Computed values

single Ir atom adsorbed on the Cu(110) surface at a biaxial tensile strain of 1.5% by r2SCAN+rVV10 (remark: not checked against measurements; the adatom is metastable, as it's lower once it enters or rearranges the surface) -> adatom migration barrier for hopping in the most favourable direction 0.536 eV, activation energy for surface diffusion by hopping, second-lowest-barrier direction 2.349 eV, exchange diffusion barrier with a surface atom 0.314 eV